crystal & symmetry & case & theory & remark & result & experimental value \\
\hline
Mg$_{2}$Zn$_{3}$O$_{5}$ & Imm2 & - & GGA-PBEsol & - & hole conductivity effective mass (directional harmonic mean) 1.208 m0; G$_{VRH}$ 41.54 GPa; Young's modulus (Voigt–Reuss–Hill average) 113.0 GPa; ν (Hill average) 0.360; polycrystalline longitudinal elastic wave velocity v$_{l}$ 6.470 km/s & - \\
rhombohedral perovskite BiAlO$_{3}$ & - & - & PW91 & - & hole conductivity effective mass (directional harmonic mean) 1.542 m0 & - \\
Ga3AlN4 & Pm & - & vdW-DF-C09 & - & hole conductivity effective mass (directional harmonic mean) 0.490 m0 & - \\
NaAuBr$_{2}$ & R$\bar{3}$m & at a pressure of 2 GPa & GGA-PBEsol & doubtful & hole conductivity effective mass (directional harmonic mean) 0.860 m0 & - \\
MgHgS$_{2}$ & R3m & - & GGA-PBE & - & hole conductivity effective mass (directional harmonic mean) 0.306 m0; G$_{VRH}$ 17.32 GPa; Young's modulus (Voigt–Reuss–Hill average) 46.83 GPa; elastic stiffness coefficient c$_{11}$ 82.87 GPa; elastic stiffness coefficient c$_{12}$ 42.19 GPa & - \\
wurtzite CdTe & - & (0001) in-plane biaxial strain of -3%, no out-of-plane cell relaxation & GGA-PBEsol & - & hole conductivity effective mass (directional harmonic mean) 0.181 m0; strain energy E$_{s}$ 19.73 meV atom⁻¹; mean in-plane stress σ$_{∥}$ (positive = tensile) -3.278 GPa & unstrained CdTe (F-43m): hole mass = 0.63 m_e \\
Mg$_{2}$Cd$_{4}$Se$_{3}$Te$_{3}$ & P3m1 & - & r²SCAN & - & hole conductivity effective mass (directional harmonic mean) 0.338 m0 & - \\
HfTiO$_{4}$ & P4/nbm & - & r²SCAN & doubtful & hole conductivity effective mass (directional harmonic mean) 2.705 m0 & - \\
AuGaBr$_{4}$ & C2/m & fixed AuInBr$_{4}$ cell & LDA & doubtful: the gap is so narrow that the bands may be inverted & hole conductivity effective mass (directional harmonic mean) 1.822 m0 & - \\
γ-Si$_{3}$N$_{4}$ & Fd$\bar{3}$m & - & GGA-PBE & - & hole conductivity effective mass (directional harmonic mean) 0.811 m0 & - \\
Pb$_{2}$SbCl & P3m1 & - & WC & - & hole conductivity effective mass (directional harmonic mean) 1.089 m0 & - \\
Al$_{2}$AsSb & P$\bar{4}$m2 & - & GGA-PBEsol & - & hole conductivity effective mass (directional harmonic mean) 0.188 m0; G$_{VRH}$ 33.38 GPa; Young's modulus (Voigt–Reuss–Hill average) 84.89 GPa; elastic stiffness coefficient c$_{11}$ 113.1 GPa; elastic stiffness coefficient c$_{12}$ 26.37 GPa & - \\
In$_{4}$SeS$_{3}$ & P3m1 & - & GGA-PBEsol & - & hole conductivity effective mass (directional harmonic mean) 0.200 m0 & - \\
InGaS2 & - & sheet, +1% biaxial strain in its plane & optB86b-vdW & doubtful & hole conductivity effective mass (directional harmonic mean) 3.642 m0 & - \\
Pb$_{2}$ZrTiO$_{6}$ & I4/m & (110) in-plane biaxial strain of +2%, no out-of-plane cell relaxation & GGA-PBEsol & doubtful & hole conductivity effective mass (directional harmonic mean) 0.500 m0 & - \\
Rb$_{3}$Ca$_{2}$Cl$_{7}$ & I4/mmm & +2% equibiaxial strain in (110) & r2SCAN+rVV10 & - & hole conductivity effective mass (directional harmonic mean) 2.283 m0 & - \\